Simulation summary

Hf$_3$Zn$_5$ (space group Pmmm, orthorhombic) / SevenNet-l3i5 (machine-learned potential) (remark: without LO-TO splitting) / maximum zone-center phonon frequency (no LO-TO splitting) 175 cm^-1